Calculations on a 5-atom Ru cluster on TiN(111), with a full layer of O in the places of the next N, and H on one O in three (lowest form found, unreacted with the surface) with RPBE (remark: the same calculation in r2SCAN+rVV10 missed its lab check; rests on an intact structure that is metastable against reacting with the surface; an idealized termination) yield a per-atom dissociation energy of the supported cluster into isolated adatoms of 2.30 eV, a detachment energy of one atom to an isolated adatom of 3.42 eV, a formation energy per metal atom (reference: bulk metal) of 2.65 eV, a binding energy per atom relative to free atoms (positive = bound) of 3.32 eV and a ΔE of fission into supported clusters of size 3 and 2 of 4.41 eV.
With r²SCAN+rVV10, we obtain for the reaction B-O + NH3 → B-NH2 + H-O of one molecule with one B-O bond in borophosphosilicate glass with three B and two P to 14 Si (modelled as Si28B6P4O75) (at one 1.35 Å bond picked as typical, with the attacked B bonded to 3 O, and the leaving O to 1 B and 1 Si at an angle of 149° to the bond, at the transition state) (remark: the glass is a bond-switching model) an atoms-in-molecules (AIM) charge on the B undergoing attack of 2.40 e, an atoms-in-molecules (AIM) net charge of the leaving oxygen of -1.50 e, a net Bader charge on the reacting molecule's N of -1.51 e and a Bader charge q(H) of the transferred atom of 0.61 e.
Calculations on an adsorbed Co cluster of 2 atoms on alpha-cristobalite SiO₂ (101) having 4.9 Si-CH₃ terminations per nm² (lowest flat-lying form) with r²SCAN+rVV10 yield a minimum Co–Co distance within the cluster of 2.22 Å, a nearest-neighbour distance to surface H of 1.84 Å, a Q_Bader of the cluster of 0.19 e, a sum of the Hirshfeld spin moments of the cluster atoms of 4.0 μB and a cluster–substrate binding energy excluding the relaxation of the detached cluster (positive = bound) of 0.83 eV.
With LAK on r²SCAN geometries, we obtain for a Ga atom (bonded to 4 O; 2.85 Å from the defect) at interstitial H (charge -1; as H on metal; nearest metals Ga at 1.6 Å, Zn at 2.0 Å, Ga at 2.7 Å, Ga at 2.8 Å and Zn at 3.0 Å) in amorphous InGaZnO₄ quenched at 3 K/ps (remark: such values missed their lab check; a learned potential made the glass; usually not the lowest form at this charge) a ⁷¹Ga quadrupole coupling C_Q (eQV_zz/h) of 24.6 MHz.